DFT results

| formula | symmetry | case | method | remark | result |
|---|---|---|---|---|---|
| TaCrAlC | - | (10$\bar{1}$0)-cut slab, about 8 Å thick (on the ordered crystal's own axes) | HISS | - | density of states N(E) averaged over approximately E$_F$ ± 0.2 eV 0.248 states/eV per atom; spin polarization around the Fermi energy 19.33 %; maximum atom-resolved spin moment 2.951 μB |
| TiNbPdZn | No. 99 | - | r²SCAN+D3(BJ) | - | formation enthalpy -0.32 eV per atom |
| MgLa$_2$YO | No. 123 | fluorine-for-oxygen substitution, 1 in 6 | HSE06 | - | density of states N(E) averaged over approximately E$_F$ ± 0.4 eV 0.695 states/eV per atom |
| actinium oxybromide (AcOBr) | No. 129 | (1 0 0) face, 10.7 Å film | MACE-MPA-0 (machine-learned potential) | - | surface energy 0.61 J m⁻² |
| Rh2NiGe | Fm-3m | - | HSE06 | doubtful: it includes the strain energy of another functional's geometry | formation enthalpy -0.51 eV per atom |
| HfZrTi$_2$N$_4$ | No. 123 | neutral hafnium monovacancy, 32-atom cell, from the pure elements | r²SCAN+SOC | - | energy of formation 3.12 eV |
| La$_2$Pd$_3$ZnSn$_4$ | No. 21 | germanium-for-tin substitution (site 1 of 3), 1 in 12 | SG4 | - | density of states N(E) averaged over approximately E$_F$ ± 0.4 eV 0.437 states/eV per atom |
| Nb3S4 | P-3m1 | - | HSE06+D3(BJ) | doubtful: it includes the strain energy of another functional's geometry | formation enthalpy -1.38 eV per atom |
| Sr$_3$Rh$_2$Zn | No. 167 | barium-for-strontium substitution, 1 in 12 | AM05 | - | density of states N(E) averaged over approximately E$_F$ ± 0.4 eV 0.458 states/eV per atom |
| V$_{15}$W | No. 65 | - | vdW-DF3-opt2 | - | density of states N(E) averaged over approximately E$_F$ ± 0.4 eV 1.583 states/eV per atom |
| Nb$_4$Au(0 0 1) slab | No. 12 | 21.7 Å film | r2SCAN | - | vacuum work function 3.62 eV |
| SrPt$_2$O$_6$ | No. 162 | neutral native platinum interstitial, 27-atom cell | LAK | - | density of states N(E) averaged over approximately E$_F$ ± 0.4 eV 0.410 states/eV per atom |
| La$_2$Pd$_4$As$_3$Te | No. 21 | silicon-for-arsenic substitution (5-fold site), 1 in 9 | PBEsol | - | a-axis length 6.368 Å; unit cell dimension b 6.357 Å; c 9.900 Å; average nearest-neighbor distance at the 5-coordinate dopant site 2.397 Å; volumetric strain based on volume per atom -0.317 % |
| Ru$_2$IrCuAl$_2$(1 0 1) slab | No. 123 | 8.4 Å film | r2SCAN | - | density of states N(E) averaged over approximately E$_F$ ± 0.2 eV 0.931 states/eV per atom |
| BaAu$_2$SnS$_4$(0 1 0) slab | No. 23 | 7.7 Å film | HISS | - | computed energy gap 3.29 eV |
| MgY2Au | P4/mmm | - | PBEsol | - | incompressibility 60 GPa |